Simulation summary

the reaction Ru(acac)* → Ru* + acac* on Ru(10-11) (acac: acetylacetonate) was studied in RPBE//rev-vdW-DF2 (remark: close to its periodic image, so may depend on the cell's size; the barrier may be too low, as DFT didn't follow the whole path), where its activation barrier from the adsorbed reactant equals 0.87 eV.